Simulation summary

compound & case & functional & remark & result \\
\hline
4H-SiC & Mg_{Si}–C_{i}, on the quasi-cubic site of Si, net spin 1 μB at charge +1 and 0 μB at charge 0, in a metastable form at charge 0 & DD-r²SCAN + one-dimensional multiphonon theory with HSE06 coupling & it has rearranged away from the named sites; from an extrapolated curve; such values missed their lab check badly, and real capture can be far faster & direct non-radiative multiphonon capture cross-section for holes at 300 K, defect initially in charge state 0 4e-16 cm² \\
GaN & Cd_{Ga}–Mg_{Ga}, net spin 2 μB at charge 0 and 1 μB at charge -1 & HSE06 + one-dimensional multiphonon theory & from an extrapolated curve; near or past the s-wave limit, so it only shows fast capture; such values missed their lab check badly, and real capture can be far faster & direct non-radiative multiphonon capture cross-section for holes at 300 K, defect initially in charge state -1 7.9e-13 cm²; direct non-radiative multiphonon capture cross-section for holes at 150 K, defect initially in charge state -1 1.5e-12 cm²; direct non-radiative multiphonon capture cross-section for holes at 450 K, defect initially in charge state -1 5.4e-13 cm²; hole trapping coefficient at 300 K via direct multiphonon emission, trap charge state -1 prior to capture 8e-06 cm³/s; apparent activation energy E_σ for hole capture at charge -1, from the cross-section near 300 K -0.02 eV \\